Calculated properties

We ran PBE+D3 on AgAlCl4 (space group P-42c) and found that its conduction-band effective mass is 0.45 mₑ. When InGa3Se4 (space group P3m1) (uniaxial strain ε = +1.2% along [11-20]) is calculated with PBE+D3(BJ), the strain energy per atom is 0.835 meV atom⁻¹ and the uniaxial stress (tension positive) is 0.867 GPa. When Ru2MoCN2 (space group P3m1) is calculated with PET-MAD-S 1.6 (machine-learned potential) (remark: without LO-TO splitting), the maximum zone-center phonon frequency (no LO-TO splitting) is 618 cm-1. When calcite-type GaBO3 (space group R-3c) (ε_biax = +1% in the (0001) plane) is calculated with DFT-PBEsol, the theoretical min. direct gap is 3.974 eV. We ran DFT-r2SCAN on W3CP2 (space group R32) and found that its single-crystal elastic constant C33 is 563.0 GPa and its single-crystal elastic constant C44 is 191.7 GPa. We ran DFT-r2SCAN on NbW3S8 (space group Pmm2) (using the NbW3Se8 cell parameters) (remark: doubtful) and found that its mean density of states in a window of roughly ±0.4 eV centred on EF is 0.209 states/eV per atom. When Ag2CO3 (space group C2/m) (using the Na2CO3 cell parameters) is calculated with DFT-HSE06, the theoretical VBM–CBM gap is 2.3 eV. Measurements on unstrained Ag2CO3 (monoclinic, P21/m) find a band gap of 2.5 eV. When Na2MnO3 (space group C2/m) is calculated with DFT-r2SCAN, the maximum site-projected spin moment is 2.970 Bohr magnetons. We ran DFT-PBE on HfTiS4 (space group Cmmm) (+4.5% biaxial strain in (001), no Poisson relaxation) (remark: doubtful: the gap is so narrow that the bands may be inverted) and found that its conduction-band effective mass is 0.24 mₑ. When CrH2 (space group Fm-3m) is calculated with DFT-PBEsol (remark: not the ground state), the mean density of states in a window of roughly ±0.2 eV centred on EF is 0.630 states/eV per atom, the average Fermi velocity is 3.190 10⁵ m/s, the near-EF spin polarization is 7.80 % and the maximum site-projected spin moment is 0.662 Bohr magnetons. When Na2HgO2 (space group I4/mmm) (ε_biax = +1.6% in the (001) plane) is calculated with DFT-PBE (remark: without LO-TO splitting), the maximum zone-center phonon frequency (no LO-TO splitting) is 600 cm-1. We ran DFT-PBE on TlCuZrS3 (space group Cmcm) and found that its theoretical min. direct gap is 0.660 eV.